Computed values

We ran DD-r2SCAN on Re on Ti's site in tetragonal SrTiO3 (space group I4/mcm) (net spin 1 μB at charge +2 and 2 μB at charge +1) (remark: depends on the cell's size; may include a distortion of the host itself) and found that its transition level ε(+/2+) measured from the VBM is 2.45 eV and its transition level ε(+/2+) measured down from the CBM is 1.30 eV.
We ran HSE06 on r2SCAN geometries on an In atom (bonded to 6 O; 3.74 Å from the defect) at an O vacancy holding two H (charge +2; as one H on metal and a hydroxyl; the missing O was bonded to 2 Ga and 2 Zn; nearest metals Zn at 1.5 Å, Ga at 1.9 Å, Zn at 2.2 Å, Ga at 2.3 Å and Ga at 3.3 Å) in amorphous multicomponent oxide with In, Ga and Zn cations in a mole ratio of 1:3:2 (remark: such values missed their lab check, which had only other elements; a learned potential made the glass; the sign means little, as η is near 1) and found that its C_Q(¹¹⁵In) is -250 MHz.
We ran transition-state theory with Eckart tunneling on ωB97M-V//ωB97X-D3(BJ) on the isolated-molecule (gas-phase) reaction Ta(N(CH3)2)5 + N2H4 → Ta(N(CH3)2)4(NH2NH) + HN(CH3)2 (remark: this method missed its lab check on rates) and found that its decadic logarithm of the fraction of reactive collisions in the infinite-pressure limit at 100 °C is -9.0, its decadic logarithm of the fraction of reactive collisions in the infinite-pressure limit at 200 °C is -8.5, its decadic logarithm of the fraction of reactive collisions in the infinite-pressure limit at 300 °C is -8.1 and its decadic logarithm of the fraction of reactive collisions in the infinite-pressure limit at 400 °C is -7.8.
We ran DD-r2SCAN on a S-site vacancy in molybdenite (molybdenum disulfide) (space group P63/mmc) (μ_tot(q = 0) = 0 μB, μ_tot(q = -1) = 1 μB) (remark: may be a broken-symmetry spin state; such barriers missed their lab check, and real ones can be far lower) and found that its activation barrier for capture of an electron at charge 0, Marcus model is 0.84 eV, its height of the crossing point above the initial-state minimum in the configuration coordinate diagram, hole capture at q = -1 is 2.26 eV and its Marcus barrier height for hole trapping at the defect with charge -1 is 1.30 eV.